| crystal | symmetry | functional | heat of formation [eV atom⁻¹] | observed |
|---|---|---|---|---|
| LaCu3AlTc3O12 | P21/m | r2SCAN+U | -1.97 | - |
| HfInGa2 | I4/mmm, No. 139 | r²SCAN | -0.24 | - |
| BaYO(BO3) | Amm2, No. 38 | r²SCAN | -3.32 | - |
| Al3NTe3 | P-1 | r2SCAN+rVV10 | -0.77 | - |
| Ti15CrC8 | R3m, No. 160 | PBEsol | -0.66 | - |
| CuNiS4 | P21/c | r²SCAN | -0.30 | - |
| nickel monosilicide | P6/mmm, No. 191 | r²SCAN | -0.33 | NiSi (Pnma): formation enthalpy -85.3 kJ/mol (298 K) |
| YGaO2 | P3m1, No. 156 | r²SCAN | -2.79 | - |
| MgNb2N4 | P-3m1, No. 164 | r²SCAN | -1.04 | - |
| Mg5SiP2 | C2, No. 5 | r2SCAN+rVV10 | -0.55 | - |
| FeVO2(OH)2 | Pm, No. 6 | r2SCAN+U | -1.74 | - |
| C3Sb5As | R-3m | r2SCAN+rVV10 | 0.05 | - |